Calculated properties

solid Ca(C11H14F6NO3)2 (C11H14F6NO3 has SMILES CCOCCOCCN=C(C=C([O-])C(F)(F)F)C(F)(F)F), hypothetical molecular crystal, packing as in the Ba analogue, space group P21, 4 formula units per primitive cell; PBE0-D4//rev-vdW-DF2 (remark: the same calculation in rev-vdW-DF2 missed its lab check on differences between like compounds); ΔE$_{sub}$ (static, no vibrations): 109.2 kJ mol⁻¹; enthalpy of sublimation at 298 K, estimated as the static sublimation energy minus 2RT: 104.3 kJ mol⁻¹; D4 term of the sublimation energy excluding zero-point and thermal effects: 148.8 kJ mol⁻¹
sublimation Ag4(C10H17N2)4(s) → Ag4(C10H17N2)4(g) (C10H17N2 has SMILES CC1(C)CC2CC(C)(C)[N-]C2=N1), molecular crystal, space group Fddd, 2 formula units per primitive cell, an ordered model of a disordered crystal; PBE0-D4//rev-vdW-DF2 (remark: the same calculation in rev-vdW-DF2 missed its lab check on differences between like compounds); ΔE$_{sub}$ (static, no vibrations): 191.1 kJ mol⁻¹; molar sublimation enthalpy Δ_subH_m(298 K): 186.8 kJ mol⁻¹; D4 term of the sublimation energy excluding zero-point and thermal effects: 251.2 kJ mol⁻¹
sublimation Al2(C6H14NO)2(Me)4(s) → Al2(C6H14NO)2(Me)4(g) (C6H14NO has SMILES CC(C)N([O-])C(C)C), crystalline molecular solid, P-1 symmetry, primitive-cell Z = 1; PBE0-D4//rev-vdW-DF2 (remark: the same calculation in rev-vdW-DF2 missed its lab check on differences between like compounds); ΔE$_{sub}$ (static, no vibrations): 104.9 kJ mol⁻¹; molar sublimation enthalpy Δ_subH_m(298 K): 102.3 kJ mol⁻¹; D4 term of the sublimation energy excluding zero-point and thermal effects: 122.4 kJ mol⁻¹
solid Co(C7H9N)2(hfac)2 (C7H9N has SMILES CCc1ccncc1), molecular crystal, space group P21/c, 2 formula units per primitive cell, an ordered model of a disordered crystal; r2SCAN+rVV10//rev-vdW-DF2 (remark: the same calculation in rev-vdW-DF2 missed its lab check on differences between like compounds); ΔE$_{sub}$ (static, no vibrations): 189.1 kJ mol⁻¹; enthalpy of sublimation at 298 K, estimated as the static sublimation energy minus 2RT: 184.2 kJ mol⁻¹
sublimation Zn3(C5H12N3)3(Et)3(s) → Zn3(C5H12N3)3(Et)3(g) (C5H12N3 has SMILES CN(C)C(=[N-])N(C)C), molecular solid, space group: P-1, formula units per primitive cell: 2; r2SCAN-D4//rev-vdW-DF2 (remark: the same calculation in rev-vdW-DF2 missed its lab check on differences between like compounds); ΔE$_{sub}$ (static, no vibrations): 156.2 kJ mol⁻¹; enthalpy of sublimation at 298 K, estimated as the static sublimation energy minus 2RT: 151.3 kJ mol⁻¹; D4 term of the sublimation energy excluding zero-point and thermal effects: 106.5 kJ mol⁻¹
sublimation 1/3 Cu3(C5BrF6N2)3(s) → CuBrC5F6N2(g) (C5BrF6N2 has SMILES FC(F)(F)c1n[n-]c(C(F)(F)F)c1Br), ordered model of a disordered molecular solid, P21/c symmetry, primitive-cell Z = 8; r2SCAN+rVV10//rev-vdW-DF2 (remark: the same calculation in rev-vdW-DF2 missed its lab check on differences between like compounds); ΔE$_{sub}$ (static, no vibrations): 334.3 kJ mol⁻¹; enthalpy of sublimation at 298 K, estimated as the static sublimation energy minus 2RT: 329.3 kJ mol⁻¹
solid Cr(C15H39N4Si3) (C15H39N4Si3 has SMILES C[Si](C)(C)[N-]CCN(CC[N-][Si](C)(C)C)CC[N-][Si](C)(C)C), molecular solid, space group: P21/c, formula units per primitive cell: 4; PBE0-D4//rev-vdW-DF2 (remark: the same calculation in rev-vdW-DF2 missed its lab check on differences between like compounds); ΔE$_{sub}$ (static, no vibrations): 100.9 kJ mol⁻¹; enthalpy of sublimation at 298 K, estimated as the static sublimation energy minus 2RT: 95.9 kJ mol⁻¹; D4 term of the sublimation energy excluding zero-point and thermal effects: 130.7 kJ mol⁻¹
solid Cr(C5H7O3)3 (C5H7O3 has SMILES COC(=O)C=C(C)[O-]), hypothetical molecular crystal, P-1, primitive cell containing 2 f.u., structure prototype: the Al analog; PBE0-D4//rev-vdW-DF2 (remark: the same calculation in rev-vdW-DF2 missed its lab check on differences between like compounds); ΔE$_{sub}$ (static, no vibrations): 131.3 kJ mol⁻¹; molar sublimation enthalpy Δ_subH_m(298 K): 126.3 kJ mol⁻¹; D4 term of the sublimation energy excluding zero-point and thermal effects: 133.0 kJ mol⁻¹
solid Pt(C9H12F6NO2)2 (C9H12F6NO2 has SMILES COCCN=C(C)CC([O-])(C(F)(F)F)C(F)(F)F), molecular crystal, space group P-1, 1 formula unit per primitive cell, hypothetical packing copied from the Pd analogue; r2SCAN+rVV10//rev-vdW-DF2 (remark: the same calculation in rev-vdW-DF2 missed its lab check on differences between like compounds); ΔE$_{sub}$ (static, no vibrations): 187.4 kJ mol⁻¹; molar sublimation enthalpy Δ_subH_m(298 K): 181.6 kJ mol⁻¹
solid Ru(C16H20) (C16H20 has SMILES CC(C)(c1ccc[cH-]1)C(C)(C)c1ccc[cH-]1), molecular solid, space group: P21/c, formula units per primitive cell: 12; r2SCAN-D4//rev-vdW-DF2 (remark: the same calculation in rev-vdW-DF2 missed its lab check on differences between like compounds); ΔE$_{sub}$ (static, no vibrations): 98.4 kJ mol⁻¹; enthalpy of sublimation at 298 K, estimated as the static sublimation energy minus 2RT: 93.5 kJ mol⁻¹; D4 term of the sublimation energy excluding zero-point and thermal effects: 64.3 kJ mol⁻¹
solid Ti(C9H16NO2)2(NEt2)2 (C9H16NO2 has SMILES COCCCN=C(C)C=C(C)[O-]), hypothetical molecular crystal, C2/c, primitive cell containing 2 f.u., structure prototype: the Zr analog; r2SCAN+rVV10//rev-vdW-DF2 (remark: the same calculation in rev-vdW-DF2 missed its lab check on differences between like compounds); ΔE$_{sub}$ (static, no vibrations): 168.8 kJ mol⁻¹; enthalpy of sublimation at 298 K, estimated as the static sublimation energy minus 2RT: 163.8 kJ mol⁻¹
solid Cr(C12H18)(CO)3 (C12H18 has SMILES Cc1c(C)c(C)c(C)c(C)c1C), molecular crystal, space group Pbca, 8 formula units per primitive cell; PBE0-D4//rev-vdW-DF2 (remark: the same calculation in rev-vdW-DF2 missed its lab check on differences between like compounds); ΔE$_{sub}$ (static, no vibrations): 109.1 kJ mol⁻¹; molar sublimation enthalpy Δ_subH_m(298 K): 104.3 kJ mol⁻¹; D4 term of the sublimation energy excluding zero-point and thermal effects: 107.2 kJ mol⁻¹
sublimation 1/2 Ti2(C7H17N2O)4O2(s) → TiC14H34N4O3(g) (C7H17N2O has SMILES CN(C)CC([O-])CN(C)C), ordered model of a disordered molecular solid, C2/c symmetry, primitive-cell Z = 2; r2SCAN+rVV10//rev-vdW-DF2 (remark: the same calculation in rev-vdW-DF2 missed its lab check on differences between like compounds); ΔE$_{sub}$ (static, no vibrations): 225.9 kJ mol⁻¹; enthalpy of sublimation at 298 K, estimated as the static sublimation energy minus 2RT: 221.0 kJ mol⁻¹
sublimation 1/2 Os2(C5Me5)2H4(s) → OsC10H17(g), molecular solid, space group: P2/c, formula units per primitive cell: 2; r2SCAN+rVV10//rev-vdW-DF2 (remark: the same calculation in rev-vdW-DF2 missed its lab check on differences between like compounds); ΔE$_{sub}$ (static, no vibrations): 326.6 kJ mol⁻¹; molar sublimation enthalpy Δ_subH_m(298 K): 320.0 kJ mol⁻¹
sublimation 1/3 Ag3(C5BrF6N2)3(s) → AgBrC5F6N2(g) (C5BrF6N2 has SMILES FC(F)(F)c1n[n-]c(C(F)(F)F)c1Br), Pbca molecular crystal, 8 f.u. per primitive cell; r2SCAN+rVV10//rev-vdW-DF2 (remark: the same calculation in rev-vdW-DF2 missed its lab check on differences between like compounds); ΔE$_{sub}$ (static, no vibrations): 285.1 kJ mol⁻¹; enthalpy of sublimation at 298 K, estimated as the static sublimation energy minus 2RT: 280.1 kJ mol⁻¹
solid Fe(C7H6N)(C5H5) (C7H6N has SMILES N#CC[c-]1cccc1), molecular solid, space group: P21/c, formula units per primitive cell: 4; r2SCAN+rVV10//rev-vdW-DF2 (remark: the same calculation in rev-vdW-DF2 missed its lab check on differences between like compounds); ΔE$_{sub}$ (static, no vibrations): 109.7 kJ mol⁻¹; molar sublimation enthalpy Δ_subH_m(298 K): 104.1 kJ mol⁻¹
sublimation 1/3 Al3(C6H18PSi2)3H6(s) → AlC6H20PSi2(g) (C6H18PSi2 has SMILES C[Si](C)(C)[P-][Si](C)(C)C), molecular crystal, space group P63; rev-vdW-DF2 (remark: this method missed its lab check on differences between like compounds; this functional's sublimation energies depend on the pseudopotentials); ΔE$_{sub}$ (static, no vibrations): 182.8 kJ mol⁻¹; molar sublimation enthalpy Δ_subH_m(298 K): 176.5 kJ mol⁻¹
solid Y(C9H15O2)3(phen) (C9H15O2 has SMILES CC(C)C(=O)C=C([O-])C(C)C), hypothetical molecular crystal, P21/c, primitive cell containing 4 f.u., structure prototype: the Dy analog; rev-vdW-DF2 (remark: this method missed its lab check on differences between like compounds; this functional's sublimation energies depend on the pseudopotentials); ΔE$_{sub}$ (static, no vibrations): 198.4 kJ mol⁻¹; enthalpy of sublimation at 298 K, estimated as the static sublimation energy minus 2RT: 193.5 kJ mol⁻¹; rigid-molecule static sublimation energy (in-crystal molecular geometry): 222.8 kJ mol⁻¹; energy change on relaxing an isolated molecule from its crystal geometry: -24.4 kJ mol⁻¹
the sublimation Zn2(C7H14NS2)4(s) → Zn2(C7H14NS2)4(g) (C7H14NS2 has SMILES CCCCN(CC)C(=S)[S-]), molecular crystal, space group Pbca, 4 formula units per primitive cell, an ordered model of a disordered crystal; r2SCAN+rVV10//rev-vdW-DF2 (remark: the same calculation in rev-vdW-DF2 missed its lab check on differences between like compounds); ΔE$_{sub}$ (static, no vibrations): 277.4 kJ mol⁻¹; enthalpy of sublimation at 298 K, estimated as the static sublimation energy minus 2RT: 272.5 kJ mol⁻¹
solid La(C9H15O2)3(bipy) (C9H15O2 has SMILES CC(C)C(=O)C=C([O-])C(C)C), hypothetical molecular crystal, P-1, primitive cell containing 4 f.u., structure prototype: the Er analog; PBE0-D4//rev-vdW-DF2 (remark: the same calculation in rev-vdW-DF2 missed its lab check on differences between like compounds); ΔE$_{sub}$ (static, no vibrations): 173.6 kJ mol⁻¹; enthalpy of sublimation at 298 K, estimated as the static sublimation energy minus 2RT: 168.7 kJ mol⁻¹; D4 term of the sublimation energy excluding zero-point and thermal effects: 201.6 kJ mol⁻¹
solid Ce(C13H32N3Si2)(hmds)2 (C13H32N3Si2 has SMILES CC(C)N=C([N-]C(C)C)N([Si](C)(C)C)[Si](C)(C)C), molecular solid, space group: P21/c, formula units per primitive cell: 4; r2SCAN+rVV10//rev-vdW-DF2 (remark: the same calculation in rev-vdW-DF2 missed its lab check on differences between like compounds); ΔE$_{sub}$ (static, no vibrations): 164.2 kJ mol⁻¹; enthalpy of sublimation at 298 K, estimated as the static sublimation energy minus 2RT: 159.3 kJ mol⁻¹
solid Fe(C6H6O)(CO)3 (C6H6O has SMILES C=c1ccoc1=C), molecular solid, space group: P2/c, formula units per primitive cell: 4; r2SCAN+rVV10//rev-vdW-DF2 (remark: the same calculation in rev-vdW-DF2 missed its lab check on differences between like compounds); ΔE$_{sub}$ (static, no vibrations): 86.5 kJ mol⁻¹; molar sublimation enthalpy Δ_subH_m(298 K): 81.1 kJ mol⁻¹
solid Ti(C10H24N2P)2(NMe2)2 (C10H24N2P has SMILES CN(C)P(=[N-])(C(C)(C)C)C(C)(C)C), molecular solid, space group: P21/c, formula units per primitive cell: 4; r2SCAN+rVV10//rev-vdW-DF2 (remark: the same calculation in rev-vdW-DF2 missed its lab check on differences between like compounds); ΔE$_{sub}$ (static, no vibrations): 154.3 kJ mol⁻¹; enthalpy of sublimation at 298 K, estimated as the static sublimation energy minus 2RT: 149.3 kJ mol⁻¹
solid Sn(C16H36N3O)2 (C16H36N3O has SMILES CC(C)(C)NCC([O-])(CNC(C)(C)C)CNC(C)(C)C), molecular solid, space group: P21/c, formula units per primitive cell: 4; rev-vdW-DF2 (remark: this method missed its lab check on differences between like compounds; this functional's sublimation energies depend on the pseudopotentials); ΔE$_{sub}$ (static, no vibrations): 170.0 kJ mol⁻¹; enthalpy of sublimation at 298 K, estimated as the static sublimation energy minus 2RT: 165.1 kJ mol⁻¹; rigid-molecule static sublimation energy (in-crystal molecular geometry): 174.4 kJ mol⁻¹; energy change on relaxing an isolated molecule from its crystal geometry: -4.4 kJ mol⁻¹
solid C24H54Ge3O3 (SMILES C[C](C)(C)[Ge]1([C](C)(C)C)[O][Ge]([C](C)(C)C)([C](C)(C)C)[O][Ge]([C](C)(C)C)([C](C)(C)C)[O]1), hypothetical molecular crystal, R-3c, primitive cell containing 2 f.u., structure prototype: the Si analog; r2SCAN+rVV10//rev-vdW-DF2 (remark: the same calculation in rev-vdW-DF2 missed its lab check on differences between like compounds); ΔE$_{sub}$ (static, no vibrations): 159.4 kJ mol⁻¹; enthalpy of sublimation at 298 K, estimated as the static sublimation energy minus 2RT: 154.5 kJ mol⁻¹
solid Hf(C15H28N3)(NMe2)3 (C15H28N3 has SMILES CN(C)C(=NC1CCCCC1)[N-]C1CCCCC1), molecular crystal, space group P21/c, 4 formula units per primitive cell, hypothetical packing copied from the Ti analogue; PBE0-D4//rev-vdW-DF2 (remark: the same calculation in rev-vdW-DF2 missed its lab check on differences between like compounds); ΔE$_{sub}$ (static, no vibrations): 117.5 kJ mol⁻¹; enthalpy of sublimation at 298 K, estimated as the static sublimation energy minus 2RT: 112.5 kJ mol⁻¹; D4 term of the sublimation energy excluding zero-point and thermal effects: 140.2 kJ mol⁻¹
solid Rh(C8H13O3)3 (C8H13O3 has SMILES CC([O-])=CC(=O)OC(C)(C)C), hypothetical molecular crystal, P21/c, primitive cell containing 4 f.u., structure prototype: the Fe analog; PBE0-D4//rev-vdW-DF2 (remark: the same calculation in rev-vdW-DF2 missed its lab check on differences between like compounds); ΔE$_{sub}$ (static, no vibrations): 135.5 kJ mol⁻¹; enthalpy of sublimation at 298 K, estimated as the static sublimation energy minus 2RT: 130.5 kJ mol⁻¹; D4 term of the sublimation energy excluding zero-point and thermal effects: 171.8 kJ mol⁻¹
the sublimation 1/2 Al2(C5H10N)2(Me)4(s) → AlC7H16N(g) (C5H10N has SMILES [NH-]C1CCCC1), molecular crystal, space group P41212, 4 formula units per primitive cell; r2SCAN+rVV10//rev-vdW-DF2 (remark: the same calculation in rev-vdW-DF2 missed its lab check on differences between like compounds); ΔE$_{sub}$ (static, no vibrations): 191.4 kJ mol⁻¹; molar sublimation enthalpy Δ_subH_m(298 K): 185.2 kJ mol⁻¹
solid Rh(C12H15Si)(cod) (C12H15Si has SMILES C[Si](C)(C)[c-]1ccc2ccccc21), molecular crystal, space group Pbca, 8 formula units per primitive cell, hypothetical packing copied from the Co analogue; rev-vdW-DF2 (remark: this method missed its lab check on differences between like compounds; this functional's sublimation energies depend on the pseudopotentials); ΔE$_{sub}$ (static, no vibrations): 127.0 kJ mol⁻¹; enthalpy of sublimation at 298 K, estimated as the static sublimation energy minus 2RT: 122.1 kJ mol⁻¹; rigid-molecule static sublimation energy (in-crystal molecular geometry): 128.3 kJ mol⁻¹; energy change on relaxing an isolated molecule from its crystal geometry: -1.3 kJ mol⁻¹
solid Al2Cu2(OiPr)10, ordered model of a disordered molecular solid, P21/c symmetry, primitive-cell Z = 2; r2SCAN-D4//rev-vdW-DF2 (remark: the same calculation in rev-vdW-DF2 missed its lab check on differences between like compounds); ΔE$_{sub}$ (static, no vibrations): 170.8 kJ mol⁻¹; enthalpy of sublimation at 298 K, estimated as the static sublimation energy minus 2RT: 165.9 kJ mol⁻¹; D4 term of the sublimation energy excluding zero-point and thermal effects: 122.6 kJ mol⁻¹
sublimation Ti2(hmds)2(C3H9NSi)2(NMe2)2(s) → Ti2(hmds)2(C3H9NSi)2(NMe2)2(g) (C3H9NSi has SMILES C[Si](C)(C)[N-2]), molecular solid, space group: C2/c, formula units per primitive cell: 2; rev-vdW-DF2 (remark: this method missed its lab check on differences between like compounds; this functional's sublimation energies depend on the pseudopotentials); ΔE$_{sub}$ (static, no vibrations): 176.6 kJ mol⁻¹; enthalpy of sublimation at 298 K, estimated as the static sublimation energy minus 2RT: 171.6 kJ mol⁻¹; rigid-molecule static sublimation energy (in-crystal molecular geometry): 181.6 kJ mol⁻¹; energy change on relaxing an isolated molecule from its crystal geometry: -5.0 kJ mol⁻¹